Calculated properties

Task: estimate the DD-RSH-CAM result for a H(i) center in B1 lead(II) selenide.
Answer: distance from the H atom to its nearest neighbour, Se (charge +1) 1.50 Å and distance from the H atom to its nearest neighbour, Pb (charge -1) 2.22 Å